- monoclinic YHfF7 (P21): G0W0 with the Bethe-Salpeter equation (from r2SCAN) calculated optical bandgap at the G0W0/BSE level 9.51 eV, lowest G₀W₀-BSE excitation energy at Q = 0 9.56 eV, calculated exciton binding energy included in the optical gap 2.19 eV
- Mg2GeO4 (Fd-3m): G0W0 with the Bethe-Salpeter equation (from r2SCAN) calculated optical bandgap at the G0W0/BSE level 6.08 eV, lowest G₀W₀-BSE excitation energy at Q = 0 6.08 eV, calculated exciton binding energy included in the optical gap 0.45 eV [measured: Mg2GeO4 (spinel, Fd-3m): optical gap 5.1 eV (film, spectroscopic ellipsometry)]